Computed values

compound	symmetry	case	functional	remark	result
Fe2 La3 O10	#12	-	r²SCAN+U	without LO-TO splitting	maximum zone-center phonon frequency (no LO-TO splitting) 653 cm-1
K2NiF4-type SrLaCoO<sub>4</sub>	#107	-	r²SCAN+U	-	average Sr vibrational frequency ω<sub>av</sub> 156 cm-1; average La vibrational frequency ω<sub>av</sub> 144 cm-1; average Co vibrational frequency ω<sub>av</sub> 322 cm-1; average O vibrational frequency ω<sub>av</sub> 389 cm-1
Mn2 O5 Sr2	#55	for T = 300 K	r²SCAN+U	-	frequency at which the normalised accumulated lattice thermal conductivity for 100 nm crystallites reaches 50% 97 cm-1; frequency at which the normalised accumulated lattice thermal conductivity for 100 nm crystallites reaches 90% 284 cm-1
Ga1 Se2	#1	electron carriers	r²SCAN + SOC	The undoped crystal's own electrons and holes change the coefficient by 10 μV/K or more up to 10¹⁸ per cm³ at 900 K, and the second set's often at heavier doping and lower temperature too. Those values hang on the gap, and on giving electrons and holes the same relaxation time. r2SCAN usually makes a gap too narrow. HSE06 gives these bands a gap of 1.57 eV	S at carrier concentration 1e+18 cm⁻³ and T = 600 K -611 μV K⁻¹; S at carrier concentration 1e+19 cm⁻³ and T = 600 K -414 μV K⁻¹; S at carrier concentration 1e+20 cm⁻³ and T = 600 K -227 μV K⁻¹; S at carrier concentration 1e+21 cm⁻³ and T = 600 K -91 μV K⁻¹
Bi1 Ni1 Tm1	#216	-	DFT-r2SCAN	may be too low, without LO-TO splitting	highest lattice vibrational frequency 185 cm-1
Ge5 Ti6	#72	-	DFT-r2SCAN	-	electron-phonon coupling strength 0.77; share of the total EPC constant due to the three lowest-frequency phonon branches 6 %; critical temperature for superconductivity 7.6 K; T<sub>c</sub>^aniso 8.7 K; Tc (McMillan) 8.0 K; T<sub>c</sub>^AD 8.3 K
half-Heusler HfPdSn	-	hole-type charge carriers	r²SCAN + SOC	The undoped crystal's own electrons and holes change the coefficient by 10 μV/K or more up to 10¹⁹ per cm³ at 600 K and up to 10²⁰ at 900 K, and the second set's often at heavier doping and lower temperature too. Those values, of which some even have their sign reversed, hang on the gap, and on giving electrons and holes the same relaxation time. HSE06 gives these bands a gap of 0.57 eV	S at carrier concentration 1e+18 cm⁻³ and T = 900 K -19 μV K⁻¹; S at carrier concentration 1e+19 cm⁻³ and T = 900 K 98 μV K⁻¹; S at carrier concentration 1e+20 cm⁻³ and T = 900 K 296 μV K⁻¹; S at carrier concentration 1e+21 cm⁻³ and T = 900 K 135 μV K⁻¹
As1 O2 Rb1	#57	electron carriers	HSE06 + SOC	-	S at carrier concentration 1e+18 cm⁻³ and T = 600 K -788 μV K⁻¹; S at carrier concentration 1e+19 cm⁻³ and T = 600 K -590 μV K⁻¹; S at carrier concentration 1e+20 cm⁻³ and T = 600 K -392 μV K⁻¹; S at carrier concentration 1e+21 cm⁻³ and T = 600 K -195 μV K⁻¹
ordered Ge<sub>0.125</sub>Si<sub>0.875</sub>	#215	-	DFT-r2SCAN	-	Ge root mean square displacement (1D RMSD) at 0 K 0.040 angstrom; Si root mean square displacement (1D RMSD) at 0 K 0.048 angstrom
WP2	Cmc21	holes	r²SCAN + SOC	The undoped crystal's own electrons and holes change the coefficient by 10 μV/K or more up to 10²¹ per cm³ at 300 K, up to 10²¹ at 600 K and up to 10²¹ at 900 K, and the second set's often at heavier doping and lower temperature too. Those values hang on the overlap, and on giving electrons and holes the same relaxation time. r2SCAN can close a real gap. HSE06 gives these bands no gap	S at carrier concentration 1e+18 cm⁻³ and T = 900 K 0 μV K⁻¹; S at carrier concentration 1e+19 cm⁻³ and T = 900 K 0 μV K⁻¹; S at carrier concentration 1e+20 cm⁻³ and T = 900 K 0 μV K⁻¹; S at carrier concentration 1e+21 cm⁻³ and T = 900 K 4 μV K⁻¹
Pt4Si	P4/nmm	-	DFT-r2SCAN	-	ħω_p,a 6.0 eV; c-axis plasma frequency 4.3 eV
Cd1 Mg5 S6	#12	for T = 300 K	DFT-r2SCAN	-	frequency at which the normalised accumulated lattice thermal conductivity for 100 nm crystallites reaches 50% 140 cm-1; frequency at which the normalised accumulated lattice thermal conductivity for 100 nm crystallites reaches 90% 258 cm-1